Simulation summary

defect chalcopyrite CdAl$_2$Te$_4$; HSE06+D3; magnetization M 0.00 μB per atom
TbMnO3 in Pnma; r2SCAN with the gap of HSE06, with independent particles; imaginary part of the film's refractive index at 193 nm 0.72; thin-film refractive index (n) at λ = 193 nm 2.36
Ba2ZnAs2 in Ibam; r²SCAN; κ$_L$ along the highest-κ direction at 300 K (r2SCAN, BTE) 1.76 W/(m·K)
LaHg2 in P6/mmm; vdW-DF-cx; heat of formation -0.58 eV atom⁻¹
LiCuAl$_2$Te$_4$ in I-4, tetragonal; r2SCAN+rVV10; K$_0$ 44 GPa
ordered Mg$_{0.2}$Hg$_{0.8}$Te in I-4m2, tetragonal, temperature: 300; HSE (remark: k-mesh untested); lattice contribution to the thermal conductivity at 300 K, maximum over all directions (Boltzmann transport, HSE06) 1.14 W/(m·K); average isotopically pure lattice thermal conductivity at 300 K (BTE, HSE06) 1.06 W/(m·K); BTE-calculated a-axis lattice thermal conductivity κ$_L$ at T = 300 K at the HSE06 level 1.14 W/(m·K); BTE-calculated LTC along the b axis at 300 K using HSE06 1.14 W/(m·K); κ$_L$ along c at 300 K (HSE06, phonon BTE) 0.87 W/(m·K)
CaFeO$_2$ in R-3m, rhombohedral; r2SCAN+U (remark: the magnetic order is undecided); maximum local magnetic moment 3.54 μB; magnetization 0.00 T; lowest energy among non-FM spin configurations, referenced to FM 0.0 meV per magnetic atom
pyrochlore Dy$_2$V$_2$O$_7$; r²SCAN (remark: only rough, in a semimetal); intermediate-to-maximum principal plasma frequency ratio 1